DFT results

HSE06@PBE gives a (100)-oriented surface of Ga3PAs2 (space group Imm2, no. 44) (5.9 Å thick) a calculated minimum direct band gap of 1.388 eV.

DFT-PBEsol predicts that Zn8Cu5 (space group I-43m, no. 217) (remark: doubtful: the average over energy may be far from the value at the Fermi level itself, and can even change the other way) has a near-Fermi-level density of states (DOS, window half-width ≈ 0.4 eV) of 0.198 states/eV per atom.

DFT-PBE predicts that a (100)-oriented surface of NiAuLi2O4 (space group I-4m2, no. 119) (4.3 Å thick) has a mean nearest-neighbour distance of 1.937 angstrom, a slab thickness d between the centres of the outermost atoms of 2.902 angstrom and a shortest nearest-neighbor distance of 1.775 angstrom.

DFT (LDA) predicts that SnAuNi2 (space group Fm-3m, no. 225) (remark: doubtful: it includes the strain energy of another functional's geometry) has an enthalpy of formation of -0.11 eV per atom.